Q: What does optB88-vdW give for FeCoPtNi (Pmmm)?
A: The volume is 12.4 Å³ per atom.